Simulation summary

Formula & Symmetry & System & Method & Remark & Result \\
\hline
Zr4GeC2As & P-6m2 & (11-20) surface, 8.4 Å film & r²SCAN & - & calculated band gap 0.00 eV \\
tetragonal TiVCrMn & P4mm, No. 99 & (110) facet, film thickness 8.2 Å & PBEsol & - & specific surface energy 2.95 J/m^2 \\
monoclinic Cu₃Si & C2/m, No. 12 & neutral vacancy on the copper sublattice (site 2 of 3), supercell size: 32 atoms & HSE06 & - & DOS within ~0.4 eV of EF 0.246 states/eV per atom \\
Hf₂Pt₃Pd & - & slab model of the (110) surface, ~7 Å thick, outermost Pd replaced by Au & PBEsol & doubtful & DOS within ~0.2 eV of EF 0.491 states/eV per atom \\
triclinic Ga₂Al₂P₃As & P1, No. 1 & neutral gallium on the phosphorus site (site 6 of 6), supercell size: 32 atoms & PBEsol & doubtful: the moment doesn't fit the electron count, so bands are partly filled on this k-mesh & total spin moment per cell 1.002 μB; largest atomic spin magnetic moment 0.167 μB \\
tetragonal BaPt₄In₆ & I4̄2m, No. 121 & - & PBEsol & - & ΔEf -0.57 eV atom⁻¹ \\
monoclinic Cd₂Sn₂PAs₃ & C2, No. 5 & - & HSE06 & - & ΔEf -0.19 eV atom⁻¹ \\
VWRu & - & slab model of the (100) surface, ~8 Å thick, outermost Ru replaced by Os & vdW-DF3-opt2 & - & calculated band gap 0.00 eV \\